DFT results

Within PBE+D3, Ga₆P₅As (P3m1) (-1% biaxial strain in the (0001) plane) is found to have a V/N of 21.0 Å^3/atom.